clean TiN(100) vs. a-SiO₂ with 4.1 OH/nm², initial uptake of MoOF4 after the inhibitor bis(dimethylamino)dimethylsilane (100 Pa; a layer with a one-molecule gap in each cell wherever it stays), precursor at 10 Pa | transition-state theory on rev-vdW-DF2//r²SCAN+rVV10 (no better than guessing on published processes) (remark: this method missed its lab check on sticking probabilities; first steps on ideal surfaces, not a film's selectivity; one patch of a glass that a learned potential made; the slab has a lower form; this approach missed its lab check on selectivity) | log10 of the uptake rate on TiN(100) over that on SiO₂ at 250 °C 6.5